First-principles data

* rhombohedral molybdenum disulphide, zinc interstitial, with the pure elements as reservoirs: r²SCAN+rVV10 with HSE06 band edges (remark: a lower state may be missing; not checked against measurements) formation energy with Fermi level in mid gap 1.50 eV, most stable charge with Fermi level in mid gap 1 e
* InGaZnO4 quenched into the amorphous state at 270 K ps⁻¹, In atom (bonded to 5 O at 2.08 to 2.25 Å), defect-free, quenched sample 5: HSE06 on r²SCAN geometries (remark: such values missed their lab check, which had only other elements; a learned potential made the glass) quadrupole coupling C_Q of ¹¹⁵In 259 MHz
* an isolated pair of neutral Mn and Co atoms, lowest electronic state found, positive if the Co end is positive: scalar-relativistic r²SCAN dipole moment (0.25 Å apart) -0.29 D, dipole moment (0.3 Å apart) -0.22 D, dipole moment (0.35 Å apart) -1.80 D, dipole moment (0.4 Å apart) -2.49 D, dipole moment (0.45 Å apart) -1.26 D, dipole moment (0.5 Å apart) -1.32 D
* a-SiO2 with an OH site density of 4.1 sites/nm², reaction O-[C3H9Si]* + Hf(OtBu)4 → O-Hf(OtBu)3* + [C3H9Si]OtBu (Hf(OtBu)4 = tetrakis(tert-butoxo)hafnium) at a full inhibitor layer of (dimethylamino)trimethylsilane (bound by SiMe3(NMe2) + H* → SiC3H9* + C2H7N; 2.8 per nm²), less one molecule per cell,, 1.45 nm² cell: ωB97M-V//r²SCAN+rVV10 (remark: not checked against measurements; one patch of a glass that a learned potential made; the slab has a lower form) transition-state energy (relative to the separated reactants) 1.64 eV, activation barrier (from the adsorbed state) 2.78 eV, reaction energy (from the separated reactants to the adsorbed products) 0.99 eV, reaction energy (from the separated reactants to the separated products) -0.15 eV
* gas-phase reaction TaCl4(NiPr2) → TaCl4 + NiPr2: PBE0-D3(BJ) Ta-N distance to the leaving ligand in the reactant 1.898 Å, total Wiberg-Mayer bond order to the leaving ligand 1.26, relaxed force constant of the bond that breaks 452 N/m, Bader charge on the leaving ligand in the reactant -0.27 e, electronic dissociation energy to unrelaxed fragments 444 kJ/mol
* wurtzite-structure Al0.83Sc0.17N with 12.5% of its cation sites occupied by Lu, stress-free, one quasi-random Al34Sc8Lu6N48 cell, single domain: HSE06 hybrid DFT (remark: the same calculation in r2SCAN+rVV10 missed its lab check) piezoelectric constant d33 17.8 pm/V, piezoelectric constant d31 -6.7 pm/V, piezoelectric constant d15 -2.5 pm/V, piezoelectric constant d33,f of a clamped film (along c) 10.17 pm/V
* a-HfO2, one Kr atom, at one cell's lowest site, centred 1.94 Å from the nearest atom of the undisturbed glass, closest contact Kr to O 2.70 Å: r²SCAN on r²SCAN+rVV10 geometries (remark: not checked against measurements; a learned potential made the glass; bonds of the glass change) solution energy (from the free gas, negative if bound) 2.66 eV
* bare CoSi2(111), ending in a Si-Co-Si trilayer, F atom (in F4Mo; bonded to Mo, and to Si of the surface) of reacted MoF6 (split into F4Mo (on Co and Si) and 2 × F (on Si)), coverage 0.91 per nm²: PBEsol ΔSCF on r²SCAN+rVV10 geometries (remark: not checked against measurements; other products may be lower) core-level F 1s binding-energy shift (relative to F bonded to Mo in gaseous MoF6, after adding the adsorbate-free surface's work function) -2.27 eV